Calculated properties

DFT (LDA) run on ordered Cd0.2Hg0.2Zn0.6Se (Imm2, #44) finished: calculated band gap = 0.32 eV
DFT (r2SCAN) run on Fe3Pt (I4/mmm, #139), (100)-oriented surface, 9.1 Å film finished: calculated band gap = 0.00 eV
r²SCAN+D4 run on gray As, freestanding sheet, 3 layers finished: calculated band gap = 0.00 eV; vs experiment: bulk As (grey amorphous): band gap = 1.2 eV (300 K)
DD-RSH-CAM run on Ca9Te2SeC9 (P-62m, #189) finished: calculated band gap = 2.01 eV